Calculated properties

Calculations on HBr on F- and NH-terminated β-Si₃N₄(0001) (6.0 and 6.0 per nm², respectively) (molecularly adsorbed at 0.67 per nm²) with r²SCAN+rVV10 yield a smallest interatomic distance between non-bonded adsorbate Br and surface F atoms of 2.97 Å and a largest change in Br-H bond length on adsorption of 0.003 Å.